orthorhombic NiTi in Pnma
functional: r2SCAN+rVV10
formation energy: -0.4 eV/atom
experimental value: NiTi (phase not stated): formation enthalpy -15.9 kcal/mol (298 K)

Lu2Au2Sn in P42/mnm
functional: hybrid DFT (HSE06)
remark: doubtful: it includes the strain energy of another functional's geometry
formation energy: -0.9 eV/atom

triclinic Co₂Ni₅RuGe₂Si₆ in P1
functional: DFT-PBEsol
formation energy: -0.5 eV/atom

orthorhombic Mo₅Sn in Cmmm
functional: MACE-MPA-0 (machine-learned potential)
formation energy: 0.2 eV/atom